Computed values

Calculations on the reaction 1/2 Br2(g) → Br(surface) on Ru(0001) slab, initially bare, with Br surface coverage of 15.9 atoms per square nanometre (surface area of 0.76 nm² per cell) with rev-vdW-DF2//r²SCAN+rVV10 (remark: r2SCAN+rVV10 missed its lab check; a rebuilt layer, which a real surface needn't reach) yield an average reaction energy from zero to this coverage of -1.09 eV and an avg. reaction energy, initial coverage 11.9 nm⁻², final coverage as stated of -0.17 eV.

Calculations on the reaction H(surface) + HBr(g) → Br(surface) + H2(g) on Si0.5Ge0.5(100)(2×1) with one H per dimer atom, after H-to-Br exchange of 4.9 H/nm² (surface area of 1.23 nm² per cell) with r²SCAN+rVV10 (remark: this method missed its lab check on metals; one random arrangement of the alloy) yield an average reaction energy from zero to this coverage of -0.87 eV and an avg. reaction energy, initial coverage 3.3 nm⁻², final coverage as stated of -0.76 eV.

Calculations on the reaction 1/2 H2(g) → H(surface) on Si(111):H with one H on every top-layer Si atom, plus 1.7 adsorbed H per nm² (surface area of 1.15 nm² per cell) with RPBE//r²SCAN+rVV10 (remark: r2SCAN+rVV10 missed its lab check on metals; a rebuilt layer, which a real surface needn't reach) yield an average reaction energy from zero to this coverage of 0.34 eV.

Calculations on the reaction HF(g) → HF(surface, split or whole) on AlN(10-10), with one OH on each top Al and one H on each top N, after adsorbing 8.6 HF per nm² (surface area of 0.93 nm² per cell) with HSE06//r²SCAN+rVV10 (remark: not checked against measurements; a rebuilt layer, which a real surface needn't reach; the starting surface has a lower form) yield an average reaction energy from zero to this coverage of -1.75 eV and an avg. reaction energy, initial coverage 6.5 nm⁻², final coverage as stated of -1.32 eV.

Calculations on the reaction F(g) → F(surface) on Mo(100) slab, initially bare, with F surface coverage of 15.2 atoms per square nanometre (surface area of 0.79 nm² per cell) with r²SCAN+rVV10 (remark: this method missed its lab check; r2SCAN+rVV10's magnetism here may be an artefact) yield an average reaction energy from zero to this coverage of -5.11 eV.

With HSE06//r²SCAN+rVV10, we obtain for the reaction OH(surface) + HCl(g) → Cl(surface) + H2O(g) on α-quartz SiO2(0001), 9.7 geminal silanols/nm², after 0.7 OH/nm² were exchanged for Cl (surface area of 1.44 nm² per cell) (remark: not checked against measurements) an average reaction energy from zero to this coverage of 0.50 eV.

Calculations on the reaction NH2(surface) + HF(g) → F(surface) + NH3(g) on β-Si3N4(0001) terminated by 6.0 NH2 and 6.0 NH per nm², after substitution of 2.0 NH2 per nm² by F (surface area of 1.50 nm² per cell) with RPBE//r²SCAN+rVV10 (remark: not checked against measurements) yield an average reaction energy from zero to this coverage of -1.18 eV and an avg. reaction energy, initial coverage 0.7 nm⁻², final coverage as stated of -1.21 eV.

With RPBE//r²SCAN+rVV10, we obtain for the reaction 1/2 Cl2(g) → Cl(surface) on Ag(111) slab, initially bare, with Cl surface coverage of 3.5 atoms per square nanometre (surface area of 0.86 nm² per cell) (remark: r2SCAN+rVV10 missed its lab check) an average reaction energy from zero to this coverage of -1.25 eV and an avg. reaction energy, initial coverage 1.2 nm⁻², final coverage as stated of -1.28 eV.

With HSE06//r²SCAN+rVV10, we obtain for the reaction O(surface) + Cl2(g) → 2 Cl(surface) + 1/2 O2(g) on Cl-substituted m-ZrO2(-111), initially bare, with 5.3 O per nm² removed and 2 Cl added for each (surface area of 1.33 nm² per cell) (remark: not checked against measurements; a rebuilt layer, which a real surface needn't reach) an average reaction energy from zero to this coverage of -0.26 eV.

Calculations on the reaction F(g) → F(surface) on initially bare Al(111), after adsorbing 1.2 F per nm² (0.83 nm² cell) with r²SCAN+rVV10 (remark: this method missed its lab check) yield an average reaction energy from zero to this coverage of -5.06 eV.

With RPBE//r²SCAN+rVV10, we obtain for the reaction 1/2 N2(g) → N(surface) on initially bare Ge(100), with buckled dimers (p(2×2)), after adsorbing 12.5 N per nm² (1.28 nm² cell) (remark: r2SCAN+rVV10 missed its lab check on metals; a rebuilt layer, which a real surface needn't reach) an average reaction energy from zero to this coverage of 0.47 eV and an avg. reaction energy, initial coverage 9.4 nm⁻², final coverage as stated of 0.24 eV.

With rev-vdW-DF2//r²SCAN+rVV10, we obtain for the reaction I(g) → I(surface) on Pt(111) slab, initially bare, with I surface coverage of 11.2 atoms per square nanometre (surface area of 0.80 nm² per cell) (remark: r2SCAN+rVV10 missed its lab check; a rebuilt layer, which a real surface needn't reach; r2SCAN+rVV10's magnetism here may be an artefact) an average reaction energy from zero to this coverage of -2.07 eV.

With RPBE//r²SCAN+rVV10, we obtain for the reaction H(surface) + HF(g) → F(surface) + H2(g) on 4H-SiC(0001), with one H on each top Si atom, after replacing 12.2 H per nm² by F (0.98 nm² cell) (remark: r2SCAN+rVV10 missed its lab check on metals; a rebuilt layer, which a real surface needn't reach; on the hexagonally stacked one of this polytype's two terraces) an average reaction energy from zero to this coverage of -1.06 eV and an avg. reaction energy, initial coverage 9.2 nm⁻², final coverage as stated of -0.99 eV.

With rev-vdW-DF2//r²SCAN+rVV10, we obtain for the reaction H(g) → H(surface) on H adsorbed on clean TiN(100), coverage 22.4 nm⁻² (surface area of 0.71 nm² per cell) (remark: not checked against measurements; a rebuilt layer, which a real surface needn't reach) an average reaction energy from zero to this coverage of -2.37 eV.

With r²SCAN+rVV10, we obtain for the reaction HCl(g) → Cl(surface) + 1/2 H2(g) on Cl/NiSi(010) (coverage 3.5 atoms nm⁻², clean starting surface, Pnma cell with b shortest) (surface area of 1.13 nm² per cell) (remark: not checked against measurements; the starting surface has a lower form) an average reaction energy from zero to this coverage of -1.52 eV.

With r²SCAN+rVV10, we obtain for the reaction 1/2 Cl2(g) → Cl(surface) on Cl adsorbed on clean RuAl(110), coverage 16.0 nm⁻² (surface area of 1.00 nm² per cell) (remark: this method missed its lab check; a rebuilt layer, which a real surface needn't reach; r2SCAN+rVV10's magnetism here may be an artefact) an average reaction energy from zero to this coverage of -1.93 eV and an avg. reaction energy, initial coverage 12.0 nm⁻², final coverage as stated of -1.28 eV.

With r²SCAN+rVV10, we obtain for the reaction 1/2 Br2(g) → Br(surface) on initially bare Ir(111), after adsorbing 11.8 Br per nm² (0.76 nm² cell) (remark: this method missed its lab check; a rebuilt layer, which a real surface needn't reach) an average reaction energy from zero to this coverage of -1.29 eV and an avg. reaction energy, initial coverage 7.9 nm⁻², final coverage as stated of -0.44 eV.

With r²SCAN+rVV10, we obtain for the reaction HBr(g) → HBr(surface, split or whole) on HBr-adsorbed a-InGaZnO4 (0.9 HBr/nm², initially bare surface) (surface area of 1.16 nm² per cell) (remark: not checked against measurements; one patch of a glass that a learned potential made) an average reaction energy from zero to this coverage of -2.83 eV.

With r²SCAN+rVV10, we obtain for the reaction H(g) → H(surface) on initially bare W(110), after adsorbing 21.2 H per nm² (0.85 nm² cell) (remark: this method missed its lab check) an average reaction energy from zero to this coverage of -2.95 eV.

Calculations on the reaction O(surface) + F2(g) → 2 F(surface) + 1/2 O2(g) on rearranged, fluorinated (10-10) surface of wurtzite ZnO with fluorine on it, after exchange of 3.0 oxygen atoms per square nanometer for 2 F each (surface area of 1.34 nm² per cell) with r²SCAN+rVV10 (remark: not checked against measurements; a rebuilt layer, which a real surface needn't reach) yield an average reaction energy from zero to this coverage of -4.73 eV.

Calculations on the reaction HF(g) → F(surface) + 1/2 H2(g) on F adsorbed on clean InP(110), coverage 12.2 nm⁻² (surface area of 1.47 nm² per cell) with rev-vdW-DF2//r²SCAN+rVV10 (remark: r2SCAN+rVV10 missed its lab check on metals; a rebuilt layer, which a real surface needn't reach) yield an average reaction energy from zero to this coverage of -0.57 eV.

Calculations on the reaction NH2(surface) + 1/2 F2(g) → F(surface) + 1/2 N2(g) + H2(g) on F-substituted GaN(0001) (2.9 NH2 replaced per nm², top Ga initially 75% NH2-capped and 25% NH3-capped) (surface area of 1.05 nm² per cell) with r²SCAN+rVV10 (remark: not checked against measurements; the polar slab has an unscreened field) yield an average reaction energy from zero to this coverage of -2.96 eV.

With rev-vdW-DF2//r²SCAN+rVV10, we obtain for the reaction HF(g) → HF(surface, split or whole) on rearranged bare β-Ga2O3(010) after HF adsorption to a coverage of 0.7 nm⁻² (surface area of 1.37 nm² per cell) (remark: not checked against measurements; a rebuilt layer, which a real surface needn't reach) an average reaction energy from zero to this coverage of -2.14 eV.

With RPBE//r²SCAN+rVV10, we obtain for the reaction O(surface) + F2(g) → 2 F(surface) + 1/2 O2(g) on fluorine-covered MgO(111) starting from 13.1 bridge-bonded F per nm², after 2.2 substitutions per nm² of one O by 2 F (surface area of 0.92 nm² per cell) (remark: not checked against measurements; a rebuilt layer, which a real surface needn't reach) an average reaction energy from zero to this coverage of -4.16 eV.